First-principles data

formula & space group & functional & enthalpy of formation [eV/atom] \\
\hline
InAl2N3 & Cmc21 & r²SCANh & -1.13 \\
pseudobrookite-type Ga₂O₅Ti & - & HSEsol & -2.48 \\
GeMgP₂ & I4̄2d & r²SCAN & -0.40 \\
HfO₃Rb₂ & Cmcm & r²SCAN & -2.70 \\
CLaZn & C2/m & r²SCAN & -0.33 \\
Cd₈STe₇ & F4̄3m & HSE06 & -0.59 \\
PbSc & I4₁/amd & r²SCAN & -0.52 \\
Al₆Co₅ & Immm & r²SCAN & -0.46 \\
Ag₁₅Na₂Sr₂ & R3̄m & r²SCAN & -0.13 \\
Cu₂HgY₂ & Cmmm & r²SCAN & -0.39 \\
Au2HfIn & Fm-3m & r²SCAN & -0.44 \\
AlO₃Sb & R3̄ & HSE06+D3 & -2.26 \\